Calculated properties

1. orthorhombic Zn2MgSrF8 (space group Cmmm), aluminum-for-zinc substitution, 1 in every 8 substituted: r2SCAN a 6.602 Å, b 6.928 Å, lattice constant c 6.849 Å, average nearest-neighbor distance at the 6-coordinate dopant site 1.802 Å, ΔV_atom/V_atom 0.152 %
2. HfZr3Bi4 (space group Pmmn), As substituting for Bi (site 1 of 3), 1 in 16: r2SCAN a 5.569 Å, b 11.13 Å, lattice constant c 6.617 Å, average nearest-neighbor distance at the 10-coordinate dopant site 3.362 Å, ΔV_atom/V_atom -0.863 %
3. tetragonal AlBa3O5 (space group I4/mcm): r2SCAN a 7.221 Å, lattice constant c 11.68 Å
4. monoclinic NiRhY3 (space group P2_1/m): r2SCAN a 7.392 Å, b 3.973 Å, lattice constant c 8.289 Å, ρ_calc 6.180 g/cm3, mean nearest-neighbour distance 2.799 Å, lattice angle β of the conventional cell 109.0 degrees